DFT results

The (0001) surface of InGaO3 in R-3 (9.4 Å film) was studied in vdW-DF-C09, where its CBM depth below vacuum equals 4.61 eV.
Within r²SCAN, a 2D form of ordered Zr0.5Ti0.5Se2 is found to have a CBM depth below vacuum of 5.44 eV.
VNbTa2O10 in No. 6 was studied in GGA-PBEsol, where its ΔH_f equals -2.61 eV/atom.
Neutral V_{Mo} (next to 3 P) in AlMo4CP2 in No. 164 (32-atom host supercell, chemical potentials taken from the elemental phases) was studied in GGA-PBE, where its E_form equals 1.24 eV.